Calculated properties

Na3OCl in Pm-3m by GGA-PBE -> average high-frequency dielectric constant 2.880, static refractive index n(0) averaged over directions 1.697, linear birefringence (e-ray index minus o-ray index) 0.000
ZrTiO4 in I-4m2, +1% biaxial strain in the (001) plane by DFT-LDA -> average high-frequency dielectric constant 5.641, static refractive index n(0) averaged over directions 2.375, linear birefringence (e-ray index minus o-ray index) -0.152 [lab value: ZrTiO4 (Pbcn): refractive index = 2.2 (film, at 500 nm)]
AlScN$_{2}$ in P3m1, under biaxial strain of +3% in the (0001) plane, other dimensions fixed by GGA-PBEsol -> average high-frequency dielectric constant 6.040
GaN by GGA-PBEsol -> average high-frequency dielectric constant 6.060, static refractive index n(0) averaged over directions 2.462 [lab value: electronic permittivity = 5.35 (wurtzite, high-frequency), refractive index = 2.4 (wurtzite, at 555 nm, 300 K)]
W2S3Se in P3m1, +2.4% biaxial strain in the (0001) plane, other dimensions held by PBE+D3(BJ) (remark: doubtful) -> average high-frequency dielectric constant 12.18, static refractive index n(0) averaged over directions 3.490
ZnCdMg$_{2}$O$_{4}$ in P3m1, at 6 GPa by DFT-LDA (remark: doubtful) -> average high-frequency dielectric constant 4.169
Ba$_{3}$BPO$_{3}$ in P6$_{3}$/mmc by DFT-LDA -> average high-frequency dielectric constant 5.309, static refractive index n(0) averaged over directions 2.304
wurtzite AlSb by GGA-PBEsol (remark: doubtful) -> average high-frequency dielectric constant 11.70, static refractive index n(0) averaged over directions 3.421 [lab value: AlSb (cubic, F-43m): electronic permittivity = 10.24; AlSb (zincblende, F-43m): refractive index = 3.4 (300 K)]